DFT results

Crystal & Space group & Case & Theory & Remark & Result & measured \\
\hline
CaMgTe$_2$ & P$\bar{4}$m2 & - & PBEsol & - & cell volume per atom 38.0 Å³/atom & - \\
CaAl2Ge2 & P-3m1 & on the lattice of YAl2Ge2 & PBEsol & - & minimum optical phonon frequency ω$_{min}$ at the Γ point (imaginary modes negative) 90.37 cm⁻¹ & - \\
Sr2CdBi2 & Cmc21 & - & optB88-vdW & - & ΔE$_f$ -0.75 eV/atom & - \\
ordered Hf$_{0.5}$Zr$_{0.5}$Mn$_2$ & F$\bar{4}$3m & - & PBEsol+DMFT & - & largest lasting magnetic moment of any d shell in the paramagnetic regime 0.812 μ_B; largest unscreened (instantaneous) d-shell local moment 2.180 μ_B; quasiparticle mass enhancement factor m*/m$_b$ 1.850 & - \\
Rb$_4$HClBr$_2$ & P2/m & - & PBEsol+D3(BJ) & - & average high-frequency dielectric constant 2.576; direction-averaged n(0) 1.605 & - \\
Cu$_3$PSe$_4$ & P$\bar{4}$3m & - & HISS & without LO-TO splitting & highest-frequency Γ mode without LO–TO splitting 408 cm⁻¹ & - \\
BaAg$_2$SnS$_2$Se$_2$ & C2 & +2% biaxial strain in the (001) plane, other dimensions held & r²SCAN & without LO-TO splitting & highest-frequency Γ mode without LO–TO splitting 333 cm⁻¹ & - \\
ScIn$_2$SbTe$_6$ & Pm & - & HSE06 & - & calculated band gap 0.99 eV & - \\
Na$_2$ScO$_6$Cl & R$\bar{3}$ & - & MACE-MPA-0 (machine-learned potential) & - & cell volume per atom 11.1 Å³/atom & - \\
SrAg$_2$Se$_2$ & P$\bar{3}$m1 & - & PBEsol+SOC & doubtful: the gap is so narrow that the bands may be inverted & harmonic average of the effective mass of holes over crystal directions 0.129 m₀ & - \\
BaCN$_2$ & R$\bar{3}$m & - & HSE06 & - & a 4.297 Å; c-axis lattice parameter 15.33 Å; theoretical density 3.605 g cm⁻³; mean nearest-neighbour distance 1.625 Å; average distance from Ba to its 6 nearest neighbors 2.812 Å & BaCN2 (orthorhombic, Pn21a or Pnma): density 3.11 g/cm³ (single crystal, X-ray density, X-ray diffraction) \\
AuIn & P6$_3$/mmc & - & LDA (VWN) & - & density of states N(E) averaged over approximately E$_F$ ± 0.2 eV 0.431 states/eV per atom; average v$_F$ 10.06 10⁵ m/s & - \\
CoPdNi$_2$In & P3m1 & - & PBEsol & - & elastic constant C$_{13}$ 101.6 GPa; elastic constant C$_{33}$ 229.3 GPa; elastic constant C$_{44}$ 53.20 GPa; largest local spin magnetic moment μ$_{spin}$ 1.876 μ_B; Voigt-Reuss-Hill Poisson ratio ν$_{VRH}$ 0.386; longitudinal wave speed c$_L$ in a polycrystal 4.664 km s⁻¹ & - \\
L12 MnNi$_3$ & Pm$\bar{3}$m & -2% uniaxial strain along [001] & PBEsol+DMFT & - & calculated band gap 0.00 eV & unstrained MnNi3 (ordered fcc, Pm-3m): band gap 0 eV (metallic, no gap) \\
Y$_2$BiO$_2$ & I4/mmm & +1.2% biaxial strain in the (100) plane & SevenNet-l3i5 (machine-learned potential) & without LO-TO splitting & highest-frequency Γ mode without LO–TO splitting 491 cm⁻¹ & - \\
NbAl$_5$ & Cm & - & PBEsol & - & longitudinal wave speed c$_L$ in a polycrystal 6.823 km s⁻¹; polycrystalline transverse sound velocity 3.784 km s⁻¹; Θ$_D$ (elastic) 495.8 K & - \\
B2 ScZn & - & - & r²SCAN & - & density of states N(E) averaged over approximately E$_F$ ± 0.4 eV 0.738 states/eV per atom; max. Γ phonon freq. (computed cell) 220.2 cm⁻¹ & - \\
Mg7S3Te4 & Imm2 & - & r²SCAN & - & ΔE$_f$ -1.27 eV/atom & - \\
Mo2CuRh & I4/mmm & - & PBEsol & doubtful & basal-plane ρ$_e$-ph at room temperature 43.82 micro-ohm cm; c-axis resistivity due to electron-phonon scattering at room temperature 77.07 micro-ohm cm; λ 1.870; mean free path of electrons at room temperature 2.056 nm & - \\
Ce$_3$P$_4$ & R$\bar{3}$m & - & PBEsol & - & bulk elastic modulus 72 GPa & - \\
BaCuAl$_6$ & P4/mmm & - & SOGGA & - & cell volume per atom 19.8 Å³/atom & - \\
LuMo$_5$ & P4/mmm & - & PET-OMAD-S (machine-learned potential) & - & minimum optical phonon frequency ω$_{min}$ at the Γ point (imaginary modes negative) 75.53 cm⁻¹ & - \\
Zn$_2$CdHg$_3$O$_6$ & P1 & - & HSE06 & - & cell volume per atom 15.2 Å³/atom & - \\
Ba$_4$NaCuO$_6$ & C2/m & - & r²SCAN & - & average distance from Na to its 4 nearest neighbors 2.309 Å; average distance from Cu to its 4 nearest neighbors 1.861 Å & - \\